First-principles data

rev-vdW-DF2 run on hydroxylated α-Al2O3(0001) with a bridging OH density of 15.3 nm⁻², band of the Al-O stretch of OH bonded to two Al (one mode per cell) at the reacting site after the step O-H* + SiMe2(NMe2)2 → O-SiMe2(NMe2)* + HNMe2, A_cell = 1.4 nm² (remark: the product may have lower forms) finished: mean length of the stretching bonds = 1.823 Å
r²SCAN run on a-InGaZnO4 obtained at a quenching rate of 270 K ps⁻¹, In atom (neighbours O at 2.03, 2.18, 2.19, 2.20, 2.23 and 2.28 Å; nearest metal Ga at 3.11 Å; 4.41 Å from the defect) at an O vacancy with one H 3.7 Å away (charge 0; as H on metal; the missing O was bonded to 2 In and 1 Ga; the metals nearest to the vacant site are In at 2.0 Å, Zn at 2.2 Å, Zn at 2.6 Å, Zn at 2.7 Å and Ga at 2.9 Å) (remark: not checked against measurements; a learned potential made the glass; it may ionize in a larger cell; this method's Ga and In couplings were 30 to 70% too small in two measured radicals; the isotropic part lacks core polarization) finished: isotropic ¹¹⁵In hyperfine coupling = 119 MHz, principal ¹¹⁵In hyperfine value (smallest in size) = 116 MHz, principal ¹¹⁵In hyperfine value (middle in size) = 116 MHz, principal ¹¹⁵In hyperfine value (largest in size) = 124 MHz